{"formula": "cubic La2O3", "sg": "Ia-3", "case": "O vacancy", "xc": "HSE06", "emission bandwidth at 300 K for hole capture by a center of charge +1 [eV]": 0.51}